Ni7Ir (P4/mmm) by SevenNet-0 (machine-learned potential) -> V/N 11 Å^3/atom